{"compound": "one H-for-Si substitution 0.5 Å deep in tetragonal WSi₂(112) with Si termination", "system": "H sits at the side of the vacancy, whose formation is included", "method": "rev-vdW-DF2", "remark": "a whole plane shifted sideways, so it may depend on the slab's size", "height of H relative to the top atomic plane of the clean surface [Å]": 0.12, "H displacement from the ideal lattice site [Å]": 1.62, "shortest H–Si distance [Å]": 1.75, "shortest H–W distance [Å]": 1.88, "Bader charge on H [e]": -0.46, "greatest distance moved by a host atom [Å]": 0.33}
{"compound": "subsurface H_i in Mo(110)", "system": "the most weakly bound atom of an adsorbed layer of 14.3 H atoms/nm² (8 per cell), with the others left on the surface, most stable site 2.15 to 4.3 Å deep", "method": "rev-vdW-DF2", "height of H relative to the top atomic plane of the clean surface [Å]": -3.77, "shortest H–Mo distance [Å]": 1.84, "r(H···H) to the closest other H in the layer [Å]": 4.97, "Bader charge on H [e]": -0.48}
{"compound": "subsurface interstitial H under the Cu(111) surface", "system": "2.0 H atoms/nm², most stable site up to 2.15 Å deep", "method": "rev-vdW-DF2", "height of H relative to the top atomic plane of the clean surface [Å]": -0.83, "shortest H–Cu distance [Å]": 1.76, "Bader charge on H [e]": -0.22}
{"compound": "H substituting for one Al atom at a depth of 4.9 Å in Al/Sc-terminated Al₃Sc(111)", "system": "H sits at the side of the vacancy, whose formation is included", "method": "rev-vdW-DF2", "height of H relative to the top atomic plane of the clean surface [Å]": -3.90, "H displacement from the ideal lattice site [Å]": 1.39, "shortest H–Al distance [Å]": 1.82, "shortest H–Sc distance [Å]": 2.10, "Bader charge on H [e]": -0.75, "greatest distance moved by a host atom [Å]": 0.16}